LDA gives ZnSe (Fm-3m, #225) a crystal density of 6.803 g/cm^3, a mean NN distance of 2.602 Å, an a-axis lattice constant of 5.204 Å and a minimum pair distance r_min around Zn sites of 2.602 Å. When ZnSe (F-43m) is measured, the density is 5.266 g/cm³.

rigid-ion Morse (force field) gives ordered Sn0.5Si0.5O2 (I41md, #109) (+1% uniaxial strain along [001], other dimensions held) an E(ε) − E(0) of 1.687 meV atom⁻¹ and a uniaxial stress (tension positive) of 5.187 GPa.

PET-OMat-S (machine-learned potential) predicts that AgCu2Br3 (I-4m2, #119) (remark: without LO-TO splitting) has a top zone-centre optical mode of 151 cm⁻¹.

PBE predicts that NbMoN2 (P-6m2, #187) has a formation energy from the elements of -0.7 eV atom⁻¹.

PBE+D3(BJ) predicts that Ca4AsI5 (I4/mmm) has an a-axis lattice constant of 6.132 Å, a c-axis lattice parameter of 20.77 Å, a crystal density of 3.699 g/cm^3 and a mean NN distance of 2.997 Å.

rSCAN gives Fe2S3 (R-3c, #167) (remark: doubtful) a density of states within about 0.2 eV of the Fermi energy of 0.241 states/eV per atom.

PBEsol predicts that W2MoSi6 (C222) (at 12 GPa) has a calculated band-gap energy of 0.0 eV.

MACE-MPA-0 (machine-learned potential) predicts that Lu2GaScSe6 (P-6m2, #187) has a formation energy from the elements of -1.3 eV atom⁻¹.

MS2 predicts that VN (P63/mmc, #194) has a density of states within about 0.2 eV of the Fermi energy of 0.432 states/eV per atom, an average Fermi velocity of 2.679 10⁵ m/s and a ΔE relative to the B1 phase of -100.0 meV atom⁻¹.

SevenNet-0 (machine-learned potential) predicts that RbAgF3 (Pm-3m, #221) (started as Pm-3m) has a bulk modulus of 42 GPa.

PBEsol gives Ti4PdPt3Sn4 (P-43m) (+4.5% shear strain between [110] and [001]) a calculated band-gap energy of 0.6 eV.

PET-OMAD-S (machine-learned potential) gives ordered Ga0.875Al0.125As (Cm, #8) (+2% biaxial strain in the (100) plane) a volume of 23 Å3/atom.

LDA gives LiPtF6 (R-3, #148) (+1.5% biaxial strain in the (0001) plane) a calculated band-gap energy of 0.0 eV.

CHGNet 0.3.0 (machine-learned potential) predicts that NaCl-type YAs (-2.25% uniaxial strain along [001], other dimensions held) (remark: without LO-TO splitting) has a top zone-centre optical mode of 135 cm⁻¹.

r2SCAN gives gamma-CuBr (F-43m, #216) a calculated min. direct gap of 0.896 eV. In experiments on it, the band gap is 3.08 eV (direct).

PBEsol gives GaAlAsSb (R3m) (+1.5% shear strain between [1-100] and [11-20]) a mean NN distance of 2.505 Å, a minimum first-shell distance around As of 2.459 Å and a longest As–neighbour distance in the first coordination sphere of 2.526 Å.